Calculated properties

At the SevenNet-l3i5 (machine-learned potential) level, the neutral point defect Vac$_{\mathrm{Pd}}$ in intermetallic PdAu (R$\bar{3}$m, #166) (+1% equibiaxial strain in (0001) ∥ cubic {111}, supercell size: 32 atoms, μ at the Au-rich limit) shows a defect formation energy of 0.98 eV.
At the LDA level, a neutral Si vacancy in A15 Mo3Si (Pm-3n) (32-atom cell, Si-rich) shows a defect formation energy of 3.69 eV.